Computed values

F on O's site next to interstitial F in monoclinic HfO2 (P21/c) (charge -1, spin 1/2, on the O site with 3 Hf at a mean 2.08 Å, about C1 symmetry, nucleus: Hf with 6 O at 2.12 to 2.23 Å and 2 F at 2.30 to 2.65 Å, with the most spin) was studied in PBEsol on HSE06 geometries, where its atomic spin population (Voronoi partitioning) equals 0.238 electrons.

Within PBEsol on HSE06 geometries, interstitial N in HfZrO4 (Pc) (polar orthorhombic phase, Hf and Zr in alternate (001) planes, charge +2, spin 1/2, about C1 symmetry, nucleus: Hf with 7 O at 1.97 to 2.27 Å and 1 N at 2.37 Å, 2.37 Å from the atom with the most spin) is found to have an atomic spin population (Voronoi partitioning) of 0.024 electrons.

A N–N defect pair (N<sub>i</sub>–N<sub>i</sub>) in 4H-CSi (P6<sub>3</sub>mc) (4H polytype, charge +1, spin 1/2, about C1 symmetry, nucleus: Si with 4 C at 1.85 to 1.90 Å, 2.77 Å from the atom with the most spin) was studied in DD-PBE0 on HSE06 geometries (remark: this charge is never the stable one), where its atomic spin population (Voronoi partitioning) equals 0.062 electrons.

Within HSE06, a Zn–N defect pair (Zn<sub>Si</sub>–N<sub>Si</sub>) in diamond cubic Si (Fd-3m) (charge 0, spin 1/2, about Cs symmetry, nucleus: Si with 4 Si at 2.36 to 2.38 Å, 3.86 Å from the atom with the most spin, mean of 2 alike) is found to have an atomic spin population (Voronoi partitioning) of 0.032 electrons, a s-orbital spin population in the atom's PAW sphere of 0.002 electrons, a p-projected spin magnetization within the atom's PAW sphere of 0.013 electrons and an integrated d spin density inside the atomic PAW sphere of 0.001 electrons.

Hf replacing Si (Hf<sub>Si</sub>) in β-N<sub>4</sub>Si<sub>3</sub> (P6<sub>3</sub>/m) (charge -1, spin 1/2, about Cs symmetry, nucleus: Si with 4 N at 1.67 to 1.74 Å, 3.24 Å from the atom with the most spin) was studied in HSE06, where its atomic spin population (Voronoi partitioning) equals 0.003 electrons, its s-orbital spin population in the atom's PAW sphere equals 0.001 electrons and its p-projected spin magnetization within the atom's PAW sphere equals 0.002 electrons.

Within r²SCAN on HSE06 geometries, an O monovacancy (V<sub>O</sub>) in rutile (O<sub>2</sub>Ti) (charge 0, spin 1, about C1 symmetry, nucleus: Ti with 6 O at 2.00 to 2.03 Å, with the most spin) is found to have an atomic spin population (Voronoi partitioning) of 0.485 electrons.

Within HSE06, a H interstitial defect (H<sub>i</sub>) in zincblende Si<sub>0.5</sub>Ge<sub>0.5</sub> (an ordered alloy, charge 0, spin 1/2, about C3v symmetry, nucleus: Ge with 4 Si at 2.38 to 2.41 Å and 1 H at 2.69 Å, 3.86 Å from the atom with the most spin, mean of 3 alike) (remark: this charge is never the stable one; probably depends on the cell's size; sensitive to the k-mesh) is found to have an atomic spin population (Voronoi partitioning) of 0.025 electrons, a s-orbital spin population in the atom's PAW sphere of 0.002 electrons, a p-projected spin magnetization within the atom's PAW sphere of 0.015 electrons and an integrated d spin density inside the atomic PAW sphere of 0.001 electrons.

Pt replacing Ga (Pt<sub>Ga</sub>) in GaInO<sub>4</sub>Zn (P2/m) (Ga and Zn ordered in rows, charge 0, spin 1/2, about Cs symmetry, nucleus: O with 2 Ga at 1.88 to 2.15 Å and 2 Zn at 1.99 Å, 3.61 Å from the atom with the most spin) was studied in r²SCAN on HSE06 geometries, where its atomic spin population (Voronoi partitioning) equals 0.011 electrons.

Within DD-PBE0 on HSE06 geometries, a vacancy–C defect pair (V<sub>O</sub>–C<sub>O</sub>) in m-O<sub>2</sub>Zr (charge -1, spin 1/2, on the O site with 4 Zr at a mean 2.21 Å and the O site with 3 Zr at a mean 2.09 Å, about C1 symmetry, nucleus: Zr with 7 O at 2.06 to 2.28 Å, 3.39 Å from the atom with the most spin) is found to have an atomic spin population (Voronoi partitioning) of 0.007 electrons.

Within r²SCAN on HSE06 geometries, a Ga-on-N antisite (Ga<sub>N</sub>) in wurtzite GaN (charge +2, spin 1, about C3v symmetry, nucleus: N with 4 Ga at 1.92 to 1.95 Å, 6.41 Å from the atom with the most spin, mean of 6 alike) is found to have an atomic spin population (Voronoi partitioning) of 0.010 electrons.

Within r²SCAN on HSE06 geometries, Y replacing Al (Y<sub>Al</sub>) in α-Al<sub>2</sub>O<sub>3</sub> (charge +1, spin 1/2, about C1 symmetry, nucleus: O with 4 Al at 1.87 to 2.01 Å, 2.49 Å from the atom with the most spin) is found to have an atomic spin population (Voronoi partitioning) of 0.108 electrons.

Within r²SCAN on HSE06 geometries, As replacing N (As<sub>N</sub>) in w-AlN (charge +1, spin 1/2, about C3v symmetry, nucleus: Al with 4 N at 1.86 to 1.93 Å, 4.77 Å from the atom with the most spin, mean of 3 alike) is found to have an atomic spin population (Voronoi partitioning) of 0.006 electrons.